{"formula": "aluminum nitride", "sg": "#186", "case": "substitutional V on the Al site at a pure-edge threading dislocation (b = a), Burgers vector 1/3⟨11-20⟩, line along [0001], glide plane (1-100), core structure: 4 ring, one defect per 10.0 Å of line", "xc": "r²SCAN", "shortest interatomic distance to V at the core in charge state 0 [Å]": 2.11, "Löwdin atomic charge of V at the dislocation core (defect charge state 0) [e]": 1.33, "m_Hirshfeld(V) at the dislocation core, q = 0 [Bohr magnetons]": 1.85, "lowest-energy site to core center distance (q = 0) [Å]": 0.3, "ΔV/V (Voronoi) of its most favorable site in the clean core (q = 0) [%]": 8.5}